According to DD-PBE0 on HSE06 geometries, a Ga–N defect pair (Ga_{Zr}–N_{O}) in monoclinic ZrO2 (space group P2_1/c, #14) (charge -1, spin 1/2, on the O site with 3 Zr at a mean 2.09 Å, about C1 symmetry, nucleus: Zr with 6 O at 2.04 to 2.27 Å and 1 N at 2.20 Å, 2.2 Å from the atom with the most spin) (remark: this charge is never the stable one) has a ⁹¹Zr nuclear quadrupole coupling constant (NQCC) of -21.4 MHz and an integrated spin magnetization in the atom's Voronoi volume of -0.001 electrons.
According to DD-PBE0 on HSE06 geometries, a W–Y defect pair (W_{Hf}–Y_{Hf}) in ordered Hf0.5Zr0.5O2 (space group Pc, #7) (polar orthorhombic phase, Hf and Zr in alternate (001) planes, charge 0, spin 1/2, about C1 symmetry, nucleus: Zr with 7 O at 2.03 to 2.27 Å, 3.49 Å from the atom with the most spin) (remark: not checked against measurements) has a ⁹¹Zr nuclear quadrupole coupling constant (NQCC) of 23.3 MHz.